Compound & Symmetry & Case & Functional & Remark & Surface energy γ [J/m²] \\
\hline
ordered W$_{0.5}$Mo$_{0.5}$(110) & #123 & film thickness 4.5 Å & PET-OMAD-S (machine-learned potential) & - & 3.12 \\
hafnia(100) & #137 & film thickness 5.4 Å & SevenNet-0 (machine-learned potential) & - & 1.60 \\
ScInO3 & R-3 & (0001) surface, 18.9 Å film & RPBE & doubtful: it includes the strain energy of another functional's geometry & 1.12 \\
RbAgHfTe3 & P21/m & (010) surface, 8.3 Å film & PBEsol & - & 0.33 \\